Q: What does r2SCAN+rVV10 give for the manganese tungsten selenide MnW5Se12 (space group P-62m, hexagonal)?
A: The formation energy is -0.53 eV per atom.

Task: estimate the r2SCAN meta-GGA result for the zirconium iron ruthenium germanide Zr4Fe3RuGe4 (space group P-42m, tetragonal).
Answer: formation energy -0.64 eV per atom

Q: What does r2SCAN meta-GGA give for the calcium gadolinium manganese oxide Ca8Gd15MnO32 (space group C2/m, monoclinic)?
A: The formation energy is -3.42 eV per atom.

Task: estimate the r2SCAN meta-GGA result for the platinum gallium germanide Pt3GaGe5 (space group Pmn21, orthorhombic).
Answer: formation energy -0.33 eV per atom

Task: estimate the r2SCAN meta-GGA result for Ti6BAs2 (space group P-62m, hexagonal).
Answer: formation energy -0.88 eV per atom

Q: What does HSE06 hybrid DFT give for CaBiNiSbO6 (space group Pc, monoclinic)?
A: The formation energy is -1.73 eV per atom.

Q: What does r2SCAN+U give for the scandium titanium oxide Sc3TiO6 (space group Ia-3, cubic)?
A: The formation energy is -3.76 eV per atom.

Task: estimate the r2SCAN meta-GGA result for the platinum lead telluride Pt2PbTe (space group R3m, rhombohedral).
Answer: formation energy -0.23 eV per atom